DFT results

a-InGaZnO4 (cooling rate 270 K/ps), O atom (bonded to 2 Ga and 1 Zn at 1.80 to 1.97 Å), defect-free, melt-quenched sample 3 by r²SCAN with semicore states (remark: such values missed their lab check; a learned potential made the glass) → NQCC C_Q for ¹⁷O 5.13 MHz